Within HSE06, Ba2TeF2 [P-3m1] is found to have a calculated Eg^dir of 3.08 eV.

Within AMSET without the carriers' screening of phonons (r²SCAN's bands fitted to HSE06's, with spin-orbit coupling), ScGaO3 [P63cm] is found to have a μe (AMSET, 900 K) of 10 cm² V⁻¹ s⁻¹, an n-type PF_max at 900 K calculated with AMSET of 2.5 μW/(cm K²), a S (AMSET, ne = 10¹⁹ cm⁻³, T = 900 K) of -299 μV K⁻¹, a peak n-type ZT at 900 K with an assumed lattice thermal conductivity of 0.18, an AMSET electron mobility along the second-best axis at 900 K of 11 cm² V⁻¹ s⁻¹ and a 1/τ_POP (electrons, pure crystal, 900 K) of 356.0 per ps.

Within G0W0 with spin-orbit coupling, CsAuTe [Pmma] is found to have a calculated energy band gap of 2.27 eV.

Hf2TiO6 [Pbcn] (temperature: 300) was studied in r2SCAN, where its phonon thermal conductivity κph in the direction where it is highest, from the Boltzmann equation with r2SCAN at 300 K equals 4.48 W/(m·K), its Tr(κL)/3 of the isotopically pure material at 300 K (BTE, r2SCAN functional) equals 3.88 W/(m·K), its relative weight of four-phonon processes in the scattering of heat-conducting phonons at 300 K (r2SCAN Boltzmann transport) equals 4.0 %, its r2SCAN BTE mean free path Λ50 at 50% thermal conductivity accumulation at 300 K equals 21.2 nm, its κ_lat along the a axis at 300 K from the phonon Boltzmann equation in r2SCAN equals 4.42 W/(m·K) and its phonon thermal conductivity along b at 300 K from r²SCAN Boltzmann transport calculations equals 2.61 W/(m·K).

theta-TaN [P-6m2] was studied in r2SCAN, where its r²SCAN fraction of the positive part of CTE(300 K) compensated by modes with γi < 0 equals 0.00 % and its r2SCAN full-QHA average linear CTE at 300 K equals 4.3 ppm/K. Experiment gives TaN (phase not stated) a linear thermal expansion coefficient of 3.6 10⁻⁶/K (300 to 973 K).

Within an optimally tuned hybrid with spin-orbit coupling, 4H-ZnSe [P63mc] is found to have a calculated energy band gap of 2.91 eV. As measured, ZnSe (F-43m) has a band gap of 2.7 eV (p-type).

malayaite (CaSnSiO5) was studied in r²SCANh, where its ΔEf equals -2.77 eV/atom.

In2AlAsSe3 [Cm] was studied in r²SCAN+rVV10, where its ΔEf equals -0.67 eV/atom.

Within ensemble Monte Carlo (on r²SCAN's valleys corrected by HSE06, with an input set by hand), chalcopyrite MgSnAs2 (bands: hse06, direction: fastest, kelvin: 600, field: 100, length: 50, height: 0.78) (remark: with an input chosen by hand) is found to have a 600 K electron v_avg from x = 0 to 50 nm under an applied field of 100 kV/cm of 3.64 10⁷ cm/s and a Monte Carlo electron mobility along the field at 600 K of 1500 cm² V⁻¹ s⁻¹.

Cu3AsSe2S2 [C2] was studied in B3LYP, where its calculated Eg^dir equals 0.83 eV, its crystal density equals 4.79 g/cm^3 and its E_compound − E_competing phases equals 5 meV per atom.

Within r2SCAN, PtAu3 [R-3m] is found to have a ΔEf of 0.01 eV/atom.

CrTiTaO6 [P-421m] was studied in r²SCAN+U, where its ΔEf equals -3.02 eV/atom.

CuZnW2O8 [P1] was studied in r²SCAN+U with independent particles and r²SCAN+U's gap, where absorption reaches 1 per μm (remark: by direct transitions alone, 0.12 eV above the indirect gap), where its absorption onset (α = 1 μm⁻¹) equals 1.32 eV.

FeCo3Al2 [P4/mmm] was studied in revTPSS, where its total magnetic moment per atom equals 0.85 μ_B/atom.

Within r2SCAN, CrFe2As6 [P2/m] is found to have a maximum local magnetic moment of 2.48 μ_B, a saturation magnetization of 0.00 T, an absolute spin polarisation at the Fermi level of 0.00 % and an energetic preference for ferromagnetism over the lowest-lying alternative ordering of -61 meV per magnetic atom.

Within HSE06, alpha-quartz SiO2 (temperature: 300) is found to have a lattice thermal cond. κ_latt ∥ c (T = 300 K, HSE06, Boltzmann eq.) of 6.24 W/(m·K). As measured, it has a thermal conductivity of 11.1 W/(m K) (quartz, single crystal, along c, 311 K, high vacuum apparatus).